Calculated properties

Compound & System & Functional & Remark & Migration barrier (along [001]) [eV] & Migration barrier (along [1-10]) [eV] & Migration barrier in the easiest direction minus the bulk's [eV] & Migration barrier in the easiest direction minus the bulk's, plus the segregation energy [eV] \\
\hline
diffusion of the interstitial H along the coincidence interface of IrAl(110) with Ta-terminated WC-type TaN(0001) & matched at 9:16 surface cells, rotated by 5.9°, TaN strained by -0.4% and -4.2% & RPBE & the same calculation in r2SCAN missed its lab check; an idealized interface & 0.65 & 0.65 & 0.09 & -1.33 \\